Simulation summary

According to r2SCAN+D3(BJ), Hf2 Te6 Ti1 (P-31m) has an enthalpy of formation of -0.92 eV per atom.

According to r2SCAN, CoSn (P63/mmc) has an enthalpy of formation of 0.17 eV per atom. In the lab, CoSn (P6/mmm) shows a formation enthalpy of -7 kcal/mol (298 K).

According to PET-OMat-S (machine-learned potential), TiNb3C2N2 (I4/mmm) has an enthalpy of formation of -0.91 eV per atom.

According to r2SCAN, Cd4 Fe1 O1 Se4 (I-4) has an enthalpy of formation of -0.72 eV per atom.

At the PBEsol level, LaRuIrAsP (C2221) shows an enthalpy of formation of -0.91 eV per atom.

According to PBEsol, Ir3 Mo1 Si3 Ti2 (Amm2) has an enthalpy of formation of -0.86 eV per atom.

According to LDA, Ge3 Te4 (C2/m) (remark: doubtful: it includes the strain energy of another functional's geometry) has an enthalpy of formation of -0.02 eV per atom.

At the rev-vdW-DF2 level, S1 Sn1 Te1 (P21/c) shows an enthalpy of formation of -0.21 eV per atom.

At the rVV10 level, As1 Sn1 Te3 (R3m) shows an enthalpy of formation of -0.09 eV per atom.

At the PBEsol level, Cd3Hg2Se2Te3 (Cm) shows an enthalpy of formation of -0.32 eV per atom.

At the GAM level, Ga1 La1 O4 Sr1 (I4mm) (remark: doubtful: it includes the strain energy of another functional's geometry) shows an enthalpy of formation of -2.37 eV per atom.

At the PBEsol level, Au1 In1 Te2 (I-42m) shows an enthalpy of formation of -0.17 eV per atom.

According to r2SCAN+D4+SOC, Au5 Cu4 Ga2 (C2/m) (remark: doubtful: it includes the strain energy of another functional's geometry) has an enthalpy of formation of -0.08 eV per atom.

At the PBEsol level, A15 Zr3Au (Pm-3n) shows an enthalpy of formation of -0.39 eV per atom.

According to PBEsol, Au2 Bi1 Sr2 (Cmmm) has an enthalpy of formation of -0.79 eV per atom.

At the SevenNet-l3i5 (machine-learned potential) level, Br6 Ce1 Cs2 (P-3m1) shows an enthalpy of formation of -1.87 eV per atom.

According to r2SCAN, Nb5Pd2 (I4/mmm) has an enthalpy of formation of -0.20 eV per atom.

According to r2SCAN, Cs4LiAg3Ti2Te8 (C2) (remark: doubtful: it includes the strain energy of another functional's geometry) has an enthalpy of formation of -0.97 eV per atom.

According to PET-OMat-S (machine-learned potential), CaMgLa4Se5S (Pm) has an enthalpy of formation of -1.84 eV per atom.

At the r2SCAN+rVV10 level, Cu1 Sb2 Y1 (P4/nmm) (remark: doubtful: it includes the strain energy of another functional's geometry) shows an enthalpy of formation of -0.72 eV per atom.

According to r2SCAN, Al2 In2 S3 Se1 (Cm) has an enthalpy of formation of -0.92 eV per atom.

According to PBEsol, HfTa5Ag2 (P-4m2) has an enthalpy of formation of 0.18 eV per atom.

According to PET-OMAD-S (machine-learned potential), Ru1 Sc6 Se1 Te1 (P-6) has an enthalpy of formation of -0.82 eV per atom.

At the PBEsol level, Ag1 Cu3 Ga4 O8 (R-3m) shows an enthalpy of formation of -1.35 eV per atom.

At the r2SCAN-L level, Cd1 Mg1 S1 Se1 (Cm) (remark: doubtful: it includes the strain energy of another functional's geometry) shows an enthalpy of formation of -1.11 eV per atom.

According to PET-MAD-S 1.6 (machine-learned potential), Au2 Ba2 Sc2 Se3 Te3 (Pm) has an enthalpy of formation of -1.44 eV per atom.

According to vdW-DF2, Au1 La1 O1 (R-3m) (remark: doubtful: it includes the strain energy of another functional's geometry) has an enthalpy of formation of -2.39 eV per atom.

According to OFR2, Au2Cu3 (R-3m) (remark: doubtful: it includes the strain energy of another functional's geometry) has an enthalpy of formation of 0.06 eV per atom.

According to SG4, Bi1 Nb4 Sb3 Si4 (I4mm) (remark: doubtful: it includes the strain energy of another functional's geometry) has an enthalpy of formation of -0.52 eV per atom.

At the MACE-MPA-0 (machine-learned potential) level, Ca6 Hf1 O8 (Fm-3m) shows an enthalpy of formation of -3.25 eV per atom.

At the PBEsol level, As1 C2 Mo6 P1 (Amm2) shows an enthalpy of formation of -0.24 eV per atom.

According to r2SCAN+D3(BJ), Hf2NbTe2 (I4/mmm) has an enthalpy of formation of -0.69 eV per atom.